First-principles data

Within HSE06 on r2SCAN geometries, an O atom (bonded to 1 In, 2 Ga and 1 Zn; 2.87 Å from the defect) at an O vacancy holding two H (charge +2; as one H on metal and a hydroxyl; the missing O was bonded to 1 In, 1 Ga and 2 Zn; nearest metals Ga at 1.8 Å, In at 2.1 Å, Zn at 2.4 Å, Zn at 2.5 Å and In at 3.5 Å) in a-InGaZnO4 (cooling rate 270 K/ps) (remark: such values missed their lab check; a learned potential made the glass) is found to have a ¹⁷O quadrupole coupling C_Q (eQV_zz/h) of -1.71 MHz.